DFT results

| Crystal | Case | Theory | Remark | Arrhenius E<sub>a</sub> of the reaction from the adsorbed state at 250 °C [eV] | Decadic logarithm of the rate coefficient in s⁻¹ for reaction out of the adsorbed state at 250 °C | log10(k<sub>rev</sub>/s⁻¹) at 250 °C | log10 of the reaction probability per surface collision at 250 °C |
|---|---|---|---|---|---|---|---|
| methylated amorphous SiO<sub>2</sub> with 2.8 Si-CH<sub>3</sub>/nm² and 1.4 OH/nm² (model of SiOCH) | reaction O-H* + Mo(NtBu)2(NMe2)2 → O-Mo(NtBu)2(NMe2)* + HNMe2 (Mo(NtBu)2(NMe2)2 = bis(tert-butylimido)bis(dimethylamido)molybdenum), 10 Pa gas pressure, 1.45 nm² cell | transition-state theory on rev-vdW-DF2//r2SCAN+rVV10 | this method missed its lab check on sticking probabilities; one patch of a glass that a learned potential made; the slab may have a lower form | 0.13 | 11.2 | 7.2 | -0.7 |